| Crystal | Case | Theory | Remark | Result |
|---|---|---|---|---|
| amorphous MoO3 with 4.1 × 10¹⁴ OH/cm² (model of Mo native oxide) | reaction MoCp2H2 → MoH(C5H5)2* + H* (MoCp2H2 = bis(cyclopentadienyl)dihydridomolybdenum), 1.46 nm² supercell | rev-vdW-DF2//r²SCAN+rVV10 | r2SCAN+rVV10 missed its lab check on barriers; one patch of a glass that a learned potential made; the path was followed in a higher electronic state | barrier height measured from the adsorbed state 0.89 eV; transition-state level, with the zero of energy at the separated reactants -0.78 eV |
| α-quartz SiO2(0001) with 9.7 geminal silanols per nm² | etch step (*O)2SiF2 + H2(g) → (*O)SiHF2 + *OH (H2 breaking the Si-O back bond), 1.44 nm² cell | rev-vdW-DF2//r²SCAN+rVV10 | r2SCAN+rVV10 missed its lab check on barriers; a higher saddle may lie on the way; a lower path may exist | barrier height ΔE‡ above the adsorbed pre-reaction complex 2.43 eV; transition-state energy minus the sum of the isolated reactant energies 2.35 eV; backward barrier 1.36 eV |
| H-covered Ge(111) | reaction SiH2(g) + H* → SiH3* (insertion in a surface bond) at a surface Ge atom, 1.25 nm² cell | r²SCAN+rVV10 | not checked against measurements; no saddle was found | activation energy from the start of the reaction path 0.00 eV |
| H-covered Si(001)-2×1, strained by +3.0% in its plane | reaction H* + H* → H2(g) (recombinative desorption) at the two atoms of one dimer (Si-H and Si-H), 2.51 nm² surface cell | HSE06-D3(BJ)//r²SCAN+rVV10 with a CCSD(T) cluster correction | r2SCAN+rVV10 missed its lab check on barriers | activation energy E_a 2.85 eV; backward barrier from the adsorbed products 0.79 eV |
| otherwise H-terminated GaN(0001) | reaction CH3* + H* → CH4(g) (recombinative desorption) at two neighbouring top atoms (Ga-CH3 and Ga-H), H coverage of 3/4 monolayer, surface supercell of 1.05 nm² | RPBE//r²SCAN+rVV10 | r2SCAN+rVV10 missed its lab check on barriers | activation energy E_a 2.37 eV; backward barrier from the adsorbed products 0.71 eV |
| bare Ru(0001) | reaction HfCp2Me2 → C12H15Hf* + H* (by C-H scission; HfCp2Me2 = bis(cyclopentadienyl)dimethylhafnium), 1.01 nm² cell | RPBE//r²SCAN+rVV10 | r2SCAN+rVV10 missed its lab check on barriers; a lower path may exist | barrier height measured from the adsorbed state 0.54 eV; transition-state level, with the zero of energy at the separated reactants 0.88 eV |
| TiN(111), with a full layer of NH in the places of the next N | reaction N-H* + SiMe3(NMe2) → N-SiMe3* + HNMe2 (SiMe3(NMe2) = (dimethylamino)trimethylsilane), 0.93 nm² cell | r²SCAN+rVV10 | this method missed its lab check on barriers | barrier height measured from the adsorbed state 2.52 eV; transition-state level, with the zero of energy at the separated reactants 1.86 eV |
| fluorinated (-111)-oriented slab of monoclinic HfO2 with 18.3 × 10¹⁴ fluorine atoms per cm² | etch step *HfF5 + *O + HF(g) + H2O(g) → *HfF5-F + *O-H + H2O(g) (HF splitting its H-F bond over HfF5 and O, with H2O as the proton's relay), 1.31 nm² surface cell | r²SCAN+rVV10 | not checked against measurements; a barrierless path may exist; a higher saddle may lie on the way; other bonds change too; the saddle covers only a later part of the step; the saddle may be that of another motion; the surface is metastable, as it has a lower form | activation energy from the initial state 1.24 eV; relative energy of the transition state, with the separated reactants as zero -0.80 eV; overall activation barrier including product desorption (maximum energy increase from any state to a subsequent one) 2.11 eV |
| H-covered InP(001)-2×2 | reaction CH3(g) + H* → CH4(g) (abstraction by a radical) at a surface P atom, one H on each dimer, 1.39 nm² cell | HSE06-D3(BJ)//r²SCAN+rVV10 | r2SCAN+rVV10 missed its lab check on barriers | ΔE‡ (from the adsorbed state) 0.03 eV; ΔE‡ measured from the infinitely separated reactants -0.13 eV; backward barrier from the adsorbed products 1.48 eV; effective energy barrier including the desorption step (largest climb from any state to any later state) 0.23 eV |
| clean (111) surface of platinum | reaction BuPO3H2 → O2P(OH)Bu* + H* (by O-H scission; BuPO3H2 = butylphosphonic acid), 1.07 nm² supercell | r²SCAN+rVV10 | this method missed its lab check on barriers; its electronic state is in doubt | barrier height measured from the adsorbed state 0.66 eV; transition-state level, with the zero of energy at the separated reactants -0.97 eV |
| amorphous Si3N4 surface with 4.3 NH2 nm⁻² and 4.3 NH nm⁻² | reaction Hhfac → hfac* + H* (by O-H scission, opening one of the surface's Si-N bonds; Hhfac = hexafluoroacetylacetone (enol)), 1.16 nm² supercell | r²SCAN+rVV10 | this method missed its lab check on barriers; its edge-sharing tetrahedra may be unusually reactive; one patch of a glass that a learned potential made; the slab has a lower form | barrier height measured from the adsorbed state 0.16 eV; transition-state level, with the zero of energy at the separated reactants -0.70 eV; greatest barrier out of a local minimum on the reaction path 0.45 eV |
| F-terminated Si0.5Ge0.5(100)-(2×1) surface with one F per dimer atom | etch step F2(g) → F (on a further Ge) + F (on its neighbour Si and the site's own Ge), with the surface's Si-Ge (the named bond) parted (the first reaction of F2 near the Ge-Si back bond of (*Si)2(*SiF)GeF), at a site where one Si atom starts bonded to Si at 2.35, Ge at 2.39, Ge at 2.40, Ge at 2.40 Å, 1.22 nm² cell | r²SCAN+rVV10 | this method missed its lab check on barriers; another bond may react more easily; one random arrangement of the alloy | barrier height measured from the adsorbed state 0.05 eV; relative energy of the transition state, with the separated reactants as zero -0.22 eV; barrier height for the reverse reaction 4.84 eV; overall energy barrier (largest energy rise from any state to any later state) 0.05 eV |
| Cu2O(100) with 5.6 bridging OH/nm² (model of native copper oxide) | reaction Hf(OtBu)4 → Hf(OtBu)3* + OtBu* (with further changes of bonds; Hf(OtBu)4 = tetrakis(tert-butoxo)hafnium), 1.43 nm² supercell | rev-vdW-DF2//r²SCAN+rVV10 | r2SCAN+rVV10 missed its lab check on barriers; crowded by its periodic images; includes a rearrangement of the surface | barrier height measured from the adsorbed state 0.68 eV |
| amorphous Al2O3 with 7.2 OH per nm² | reaction O-H* + BuCHCH2 → O-(BuCHCH2·H)* (BuCHCH2 = 1-hexene), 1.11 nm² cell | r²SCAN+rVV10 | this method missed its lab check on barriers; one patch of a glass that a learned potential made; the slab has a lower form | barrier height measured from the adsorbed state 1.48 eV; transition-state level, with the zero of energy at the separated reactants 0.74 eV |
| clean (111) surface of copper | reaction 2 C6H5S* → (C6H5S)2 at a full inhibitor layer of benzenethiol (bound by PhSH → C6H5S* + ½ H2; 5.4 per nm²), 1.48 nm² supercell | optB88-vdW//r²SCAN+rVV10 | r2SCAN+rVV10 missed its lab check on layers' densities and losses; from a constrained structure, not a true saddle | reaction barrier 1.56 eV |
| hydroxylated monoclinic ZrO2(-111) with 4.5 bridging OH nm⁻² | reaction O-H* + HfCp(OMe)3 → O-Hf(OMe)3* + CpH (HfCp(OMe)3 = (cyclopentadienyl)trimethoxohafnium), 1.33 nm² supercell | r²SCAN+rVV10 | this method missed its lab check on barriers; includes a rearrangement of the surface | barrier height measured from the adsorbed state 0.88 eV |
| Si0.75Ge0.25(001)-(2×1) with H background coverage around the reaction site, fully strained to Si (−1.0%) | reaction Si2H6(g) → SiH3* + SiH3* (dissociative adsorption) at the two atoms of one dimer (bare Si and bare Si), 2.36 nm² surface cell | HSE06-D3(BJ)//r²SCAN+rVV10 | r2SCAN+rVV10 missed its lab check on barriers; one random arrangement of the alloy | ΔE‡ (from the adsorbed state) 0.61 eV; ΔE‡ measured from the infinitely separated reactants -0.03 eV; reverse activation barrier E_a(rev) 2.82 eV; overall activation energy, largest rise from any state to a later one 0.61 eV |
| otherwise H-covered Si(001)-2×1 | reaction SiH2Cl2(g) → SiH2Cl* + Cl* (dissociative adsorption; SiH2Cl goes to the Si atom and Cl to the Sb atom) at the two atoms of one dimer (bare Si and bare Sb), 2.36 nm² cell | rev-vdW-DF2//r²SCAN+rVV10 | r2SCAN+rVV10 missed its lab check on barriers; other bonds change too; the surface rearranged as it relaxed | activation energy from the start of the reaction path 0.77 eV; ΔE‡ measured from the infinitely separated reactants 0.42 eV; reverse activation barrier E_a(rev) 0.55 eV; overall activation energy, largest rise from any state to a later one 0.77 eV |
| clean tungsten (110) surface | reaction C5H5* + H* → CpH (ligand's removal by adsorbed hydrogen; following CpH → C5H5* + H*), 1.13 nm² surface cell | rev-vdW-DF2//r²SCAN+rVV10 | not checked against measurements | activation energy E_a 0.90 eV; backward barrier from the adsorbed products 0.15 eV; effective energy barrier including the desorption step (largest climb from any state to any later state) 3.19 eV |
| amorphous Si2N2O surface bearing 1.7 NH2 groups, 3.4 OH groups and 3.4 NH groups per square nanometer | etch step (*NH)(*O)SiF2 + HF(g) + H2O(g) → (*O)SiF3···*NH2 + H2O(g) (HF adding across the Si-N back bond, with H2O as the proton's relay; once the site has reacted with 1 HF), Si site with initial bond lengths Si–F 1.58 and 1.60 Å, Si–O 1.62 Å, Si–N 1.68 Å, 1.18 nm² cell | r²SCAN+rVV10 | this method missed its lab check on barriers; a lower path may exist; its edge-sharing tetrahedra may be unusually reactive; one patch of a glass that a learned potential made; one site of one small amorphous model; the surface is metastable, as it has a lower form | barrier height ΔE‡ above the adsorbed pre-reaction complex 1.25 eV; transition-state energy minus the sum of the isolated reactant energies -0.09 eV |
| vicinal 4H-SiC(0001) surface with bilayer steps and H termination | reaction SiCl2(g) + H* → SiHCl2* (insertion in a surface bond) at a surface C atom at a step's edge, 2.62 nm² surface cell | ωB97M-V//r²SCAN+rVV10 with a CCSD(T) cluster correction | not checked against measurements | ΔE‡ (from the adsorbed state) 2.31 eV; ΔE‡ measured from the infinitely separated reactants 1.85 eV; reverse activation barrier E_a(rev) 3.19 eV; overall activation energy, largest rise from any state to a later one 2.31 eV |
| amorphous TiO2 with 4.1 OH per nm² | reaction Mo(MeCp)(CO)2(NO) → Mo(MeCp)(CO)(NO)* + CO (Mo(MeCp)(CO)2(NO) = dicarbonyl(methylcyclopentadienyl)(nitrosyl)molybdenum), 1.46 nm² cell | rev-vdW-DF2//r²SCAN+rVV10 | r2SCAN+rVV10 missed its lab check on barriers; one patch of a glass that a learned potential made | barrier height measured from the adsorbed state 1.39 eV; transition-state level, with the zero of energy at the separated reactants 0.58 eV |
| bare Mo(110) | reaction AlMe3 → AlMe2* + Me* (AlMe3 = trimethylaluminium), 1.12 nm² cell | RPBE//r²SCAN+rVV10 | r2SCAN+rVV10 missed its lab check on barriers; a lower path may exist; a lower, reacted state exists | barrier height measured from the adsorbed state -0.07 eV |